BEEF-vdW run on HfWN (P4/nmm) finished: average DOS within approximately ±0.2 eV of the Fermi level = 0.443 states/eV per atom, Hill shear modulus = 148.9 GPa, Young's modulus E in the Hill approximation = 377.1 GPa, single-crystal elastic constant C11 = 471.8 GPa, single-crystal elastic constant C12 = 162.6 GPa, single-crystal elastic constant C13 = 171.3 GPa
WC run on Ti5Ge2Si3 (P2/m) (remark: doubtful: it includes the strain energy of another functional's geometry) finished: E_f = -0.55 eV per atom
HSEsol run on CoGa2O6 (Pnnm), FM ordering finished: largest atomic spin magnetic moment = 0.786 μ_B
BEEF-vdW run on PtSn4 (P3_121) finished: average DOS within approximately ±0.4 eV of the Fermi level = 0.424 states/eV per atom
HSE run on Co2Ni2Cu3 (Imm2), -1.5% uniaxial deformation along [001] finished: calculated energy band gap = 0.00 eV
PET-OMAD-S+D3(BJ) (machine-learned potential) run on Hg2Zn3Se3Te2 (Cm) finished: incompressibility = 57 GPa
MACE-MPA-0 (machine-learned potential) run on KHTeO3 (P-1) finished: Hill shear modulus = 7.36 GPa, Young's modulus E in the Hill approximation = 17.90 GPa, Poisson's ratio ν_H in the Hill approximation = 0.217, longitudinal sound velocity v_l (polycrystalline) = 2.493 km/s, v_t (polycrystal) = 1.499 km/s, elastic Debye temperature θ_D = 187.5 K
r²SCAN run on Ta3Mo5 (Imm2), under 4 GPa pressure finished: a-axis length = 3.184 angstrom, b lattice parameter = 4.494 angstrom, cell length c = 18.04 angstrom, ρ_calc = 13.15 g/cc, mean distance to the closest neighbouring atom = 2.721 angstrom, shortest Ta–neighbor distance in the first coordination shell = 2.707 angstrom
GGA-PBEsol run on Al3GaO4 (C2) (remark: doubtful) finished: electron effective mass m* = 0.87 m₀
r2SCAN+D3(BJ)-ATM run on C6H4Br2O2Se (Pc), at 1.5 GPa (remark: doubtful) finished: hole eff. mass (directional harmonic avg.) = 3.902 m₀
GGA-PBEsol run on TiMnCoGa (F-43m) finished: minimum optical phonon frequency ω_min at the Γ point (imaginary modes negative) = 223.1 cm-1
HSE run on ZrCr2SiC4 (P3m1) finished: average DOS within approximately ±0.2 eV of the Fermi level = 0.209 states/eV per atom